Calculated properties

## Bi1 Ge1 H1 O1 Se3 Sr1 (C2/m, monoclinic)
r2SCAN+rVV10 results
bulk modulus: 32 GPa

## Hf3 O12 Y4 (P-1, triclinic)
r2SCAN meta-GGA results
bulk modulus: 174 GPa